Compound  Space group  System  Method  Remark  Result
IGZO  P2/m  Li-on-Zn substitution (LiZn), with its cations ordered, in its lowest form at each charge  HSEsol  the supercell may bias an open shell's anisotropy; not checked against measurements  rate of change of formation energy with (001) in-plane biaxial tensile strain at charge 0 26 meV/%; dE_f/dε (uniaxial stress ∥ [100], tensile ε > 0, q = 0) -3 meV/%
α-Al2O3  R-3c  P on Al's site, in its lowest form at each charge  DD-r2SCAN  the supercell may bias an open shell's anisotropy; not checked against measurements  linear strain dependence of the formation energy under in-plane biaxial tension on (001), defect charge -1, Fermi level pinned at the valence band edge -400 meV/%; first derivative of the defect formation energy with respect to tensile strain, [100] uniaxial stress, q = -1, Fermi level pinned at the top of the valence band -141 meV/%
monoclinic zirconium dioxide  -  Nb-on-Zr substitution (NbZr), in its lowest form at each charge  r²SCAN  the supercell may bias an open shell's anisotropy; not checked against measurements  rate of change of formation energy with (001) in-plane biaxial tensile strain at charge 0 48 meV/%; dE_f/dε (uniaxial stress ∥ [100], tensile ε > 0, q = 0) 7 meV/%
o-hafnia  Pca2₁  O vacancy (VO), in its lowest form at each charge  HSE  the supercell may bias an open shell's anisotropy; not checked against measurements  linear strain dependence of the formation energy under in-plane biaxial tension on (001), defect charge +1, Fermi level pinned at the valence band edge 39 meV/%; first derivative of the defect formation energy with respect to tensile strain, [100] uniaxial stress, q = +1, Fermi level pinned at the top of the valence band -2 meV/%